Task: estimate the r2SCAN+SOC result for the (100) face of HfTiZnGa [I-4m2] (8.2 Å film).
Answer: surface formation energy 1.77 J m⁻²

Task: estimate the SG4 result for the (10-10) face of BaIrGa₂ [P6₃/mmc] (7.4 Å film) (remark: doubtful: it includes the strain energy of another functional's geometry).
Answer: surface formation energy 1.07 J m⁻²

Q: What does PET-OMat-S (machine-learned potential) give for the (10-10) surface of FeIrGa [P-62m] (16.4 Å film)?
A: The surface formation energy is 1.72 J m⁻².

Q: What does DFT-HSE06 give for the (010) face of Nb₂Ni₂GeSi [Pmc2₁] (14.2 Å film) (remark: doubtful: it includes the strain energy of another functional's geometry)?
A: The surface formation energy is 2.61 J m⁻².

Task: estimate the DFT-r2SCAN result for the (100) face of MgLaCu₂Al [I-4m2] (6.2 Å film).
Answer: surface formation energy 1.17 J m⁻²

Task: estimate the DFT-PBEsol result for the (100) face of RbAuS₂ [P4/mbm] (15.3 Å film).
Answer: surface formation energy 0.19 J m⁻²

Task: estimate the PET-MAD-S 1.6 (machine-learned potential) result for the (010) face of MgLa₂Pt₂Al₃ [Cm] (8.7 Å film).
Answer: surface formation energy 1.35 J m⁻²

Task: estimate the DFT-HSE06 result for the (11-20) face of RuNi [P3m1] (6.6 Å film) (remark: doubtful: it includes the strain energy of another functional's geometry).
Answer: surface formation energy 2.92 J m⁻²

Task: estimate the DFT-HSE06 result for the (10-10) face of Ni₂AgIn [P-3m1] (10.2 Å film) (remark: doubtful: it includes the strain energy of another functional's geometry).
Answer: surface formation energy 1.17 J m⁻²

Q: What does PET-MAD-S 1.6+D3(BJ) (machine-learned potential) give for the (010) face of CdSnAsSb [Cc] (4.5 Å film)?
A: The surface formation energy is 0.55 J m⁻².

Q: What does EAM (force field) give for the (11-20) face of Pt₂PdNi₄ [R3m] (5.3 Å film)?
A: The surface formation energy is 2.09 J m⁻².

Task: estimate the DFT-r2SCAN result for the (010) face of InSb₂Se [P-1] (14.0 Å film).
Answer: surface formation energy 0.05 J m⁻²

Q: What does DFT-r2SCAN give for the (0001) surface of MgNi3 [P63/mmc] (8.2 Å film)?
A: The surface formation energy is 1.74 J m⁻².

Task: estimate the r2SCAN+D3(BJ) result for the (100) face of Ga₅N₂P₃ [Imm2] (7.1 Å film).
Answer: surface formation energy 0.97 J m⁻²

Q: What does DFT-r2SCAN give for the (001) face of SrMgSn [Pnma] (17.5 Å film)?
A: The surface formation energy is 0.74 J m⁻².

Task: estimate the DFT-PBEsol result for the (11-20) face of Ni₂Ga₂Al [P-3m1] (8.0 Å film).
Answer: surface formation energy 1.63 J m⁻²

Task: estimate the DFT-r2SCAN result for the (11-20) face of BaSrPtSi [R3m] (10.7 Å film).
Answer: surface formation energy 0.61 J m⁻²

Task: estimate the DFT (LDA) result for the (010) face of BaMgF₄ [Cmcm] (7.2 Å film) (remark: doubtful: it includes the strain energy of another functional's geometry).
Answer: surface formation energy 0.37 J m⁻²

Q: What does DFT-r2SCAN give for the (110) face of NaRaIrH₆ [F-43m] (8.4 Å film) (remark: doubtful: the cells may differ in a second way, such as a distortion that only some of them made, so their differences needn't come from the stated change)?
A: The surface formation energy is 0.42 J m⁻².

Q: What does DFT-HSE06 give for the (110) face of Ta₂W₂VC₅ [I4/mmm] (8.7 Å film) (remark: doubtful: it includes the strain energy of another functional's geometry)?
A: The surface formation energy is 1.35 J m⁻².

Q: What does DFT-PBEsol give for the (010) face of Pd₃AgTe [P2₁/m] (9.4 Å film)?
A: The surface formation energy is 0.93 J m⁻².

Q: What does r2SCAN+SOC give for the (100) surface of LaCuS2 [Pnma] (14.3 Å film) (remark: doubtful: it includes the strain energy of another functional's geometry)?
A: The surface formation energy is 0.54 J m⁻².

Q: What does DFT-HSE06 give for the (11-20) surface of CoNiCu4 [P3m1] (6.2 Å film) (remark: doubtful: it includes the strain energy of another functional's geometry)?
A: The surface formation energy is 1.49 J m⁻².

Task: estimate the SevenNet-0+D3(BJ) (machine-learned potential) result for the (010) surface of Mg6S5Se [C2/m] (11.1 Å film).
Answer: surface formation energy 1.30 J m⁻²